Calculated properties

Calculations on interstitial hydrogen in amorphous InGaZnO4 (Δμ = 0 relative to ½H2, EF = CBM, sample 5 with 168 atoms) with HSE06 (relaxed in HSE06) (remark: a learned potential made the glass; the activation energy is too high, to judge by measurements) yield a lowest formation energy plus long-range migration barrier (charge +1) of 0.38 eV.